Calculated properties

compound; symmetry; system; functional; remark; result
W; Im-3m, #229; ordered alloy formed by replacing 1 out of every 16 W atoms with Zr, uncharged W15Zr ordered cell, symmetry Pm-3m, pulled along [100] under uniaxial stress; r2SCAN; -; "strain energy at 1% tensile strain 2.1 meV/atom; strain energy at 2.5% tensile strain 12.8 meV/atom; strain energy at 5% tensile strain 47.5 meV/atom; strain energy at 7.5% tensile strain 97.7 meV/atom; strain energy at 10% tensile strain 159.0 meV/atom; strain energy at 12.5% tensile strain 227.0 meV/atom"
amorphous InGaZnO_x (In/Ga/Zn molar ratio 5/1/6); -; O atom (of those within 4 Å) whose 1s level changes most at an O vacancy (charge +2); r²SCAN with a full core hole; "such values missed their lab check; a learned potential made the glass; some sites aren't minima in HSE06; some sites include a lasting rearrangement of the glass"; "28-site average of the O K-shell photoabsorption threshold Eth (0.25 Mb crossing, 1 eV smearing, calibrated to the experimental ZnO peak position) 531.45 eV; O K-edge onset (σ = 0.25 Mb, 1 eV broadening, calibrated to expt. ZnO peak, min. of 28 sites) 530.46 eV; photon energy at which the O K-edge absorption cross-section rises to 0.25 Mb (highest of 28 sites, 1 eV broadening, calibrated on the experimental ZnO peak) 532.27 eV; SD (1σ) of the O K-edge XANES onset energy over 28 sites 0.49 eV; mean O K-edge absorption threshold energy over the 3 sites coordinated to 2 In and 1 Zn (defined at 0.25 Mb, 1 eV broadening, energy axis calibrated on the measured ZnO peak) 531.07 eV; site-averaged O K-edge XANES onset energy (3 sites with 4 In nearest neighbors, 0.25 Mb cross-section criterion, 1 eV broadening, energy scale aligned with the measured ZnO peak) 530.95 eV"
α-cristobalite SiO2(101) surface with 4.9 single silanol groups per nm²; -; band of the bend of OH bonded to Hf and Si (one mode per cell) at the reacting site after the step O-HfCl3* + H2O2 → O-HfCl2(OOH)* + HCl (earlier: HfCl4 binds at O-H and loses Cl as HCl), cell area 1.6 nm²; PBEsol; "not checked against measurements; the product may have lower forms; rough, from few k-points"; infrared intensity per cell, sum of the two in-plane polarizations 87 km/mol
amorphous InGaZnO_x (In/Ga/Zn molar ratio 1/3/2); -; O atom (bonded to 1 In, 1 Ga and 1 Zn at 1.87 to 2.13 Å), defect-free, melt-quenched sample 8; r2SCAN; "such values missed their lab check; a learned potential made the glass"; "¹⁷O NMR quadrupolar coupling parameter C_Q 4.11 MHz; asymmetry parameter η of the electric field gradient tensor 0.47"
ML SiS (structure type: SnS); -; polar displacement along the zigzag axis, polar-form lattice; r²SCAN+rVV10; "not checked against measurements; the gap closes away from the polar form, so it's sensitive to the k-mesh; the gap closes, so it's sensitive to the k-mesh"; energy measured from that of the polar phase 1455.40 meV per 4-atom cell
amorphous InGaZnO_x (In/Ga/Zn molar ratio 1/2/1); -; "O atom (bonded to 1 In, 1 Ga and 1 Zn; 3.87 Å from the defect) at an O vacancy with one H 2.4 Å away (charge -1; as H on metal; the missing O was bonded to 3 Ga; the metals nearest to the vacant site are Ga at 1.4 Å, Zn at 2.0 Å, Ga at 2.3 Å, Zn at 3.0 Å and Ga at 3.2 Å)"; r2SCAN; "such values missed their lab check; a learned potential made the glass; metals trap two of the electrons, and in HSE06 such forms are almost never as stable as charge +1"; "¹⁷O NMR quadrupolar coupling parameter C_Q 6.03 MHz; asymmetry parameter η of the electric field gradient tensor 0.04"
CoSi; P2_13, #198; site-exchange disorder, LRO parameter η = 0.90 (η = 1 perfectly ordered, η = 0 random), spins initialized parallel; r²SCAN on PBEsol geometries; this functional tends to overestimate metals' moments; "average local moment magnitude 0.09 μ_B; largest absolute magnetic moment on any atom 1.89 μ_B"
β-Ga2O3; C2/m, #12; platinum substituting for gallium, charge -1, on the Ga site with 6 O at 1.94 to 2.07 Å, atom: Pt with 5 O at 2.02 to 2.61 Å, part of the defect; HSE06 ΔSCF on r²SCAN geometries; such values missed their lab check, which had only other elements; Pt 4f core-level binding energy shift relative to substitutional Pt on the Ga site in charge state +1 -4.44 eV
near-interfacial V_O defect with one F atom added, a-HfO2 on a-SiO2; -; distance from interface 1 into the amorphous HfO2: 2.7 Å; HSE06; "one site in one model; includes a wider rearrangement of the stack; a lower structure may be missing; not checked against measurements"; "E_bind of F (isolated-atom reference, positive = stable against loss of the atom), EF at the amorphous HfO2 VBM 2.51 eV; detachment energy of fluorine as a free atom when the Fermi level lies at midgap of amorphous HfO2 5.29 eV"
near-interface oxygen interstitial in SiO2/4H-SiC(11-20); -; 1.7 Å into the 4H-SiC from interface 2, bonded to 3 Si at charge +2, bonded to 1 C + 1 Si at charge -2; HSE06; one site in one model; "total spin magnetization in charge state -2 0.00 μ_B; O–C bond length, the shortest bond of the O atom, in charge state -2 1.429 angstrom; q_IAO(O), charge state -2 -0.66 e"
reaction MoO2(acac)2* → MoO2(CH3C(O)CC(CH3)O)(acac)* + H* on Mo(110) precovered with 4.6 O per nm²; -; 1.75 nm² cell, acac: acetylacetonate; harmonic transition-state theory on RPBE//rev-vdW-DF2; may be too fast, as any rise to the separated fragments isn't counted; "log10 of the forward rate constant in s⁻¹ at 200 °C 7.3; log10 of the forward rate constant in s⁻¹ at 300 °C 8.3; log10 of the forward rate constant in s⁻¹ at 400 °C 9.1; base-10 logarithm of the reaction probability per incident gas molecule at 300 °C, if not blocked by the layer 0.0"
the reaction Ru(cod)(CO)3* → Ru(CO)3* + cod* on Ru(0001) precovered with 7.5 O per nm²; -; 1.59 nm² cell, cod: 1,5-cyclooctadiene; r²SCAN+rVV10//rev-vdW-DF2; "the same calculation in rev-vdW-DF2 missed its lab check on clean surfaces' barriers; a ligand is bound by another atom than usual; the barrier may be far too high, as the path may not begin at the reactant's lowest pose; only an estimate, as no saddle converged"; reaction barrier measured from the adsorbed reactant 2.35 eV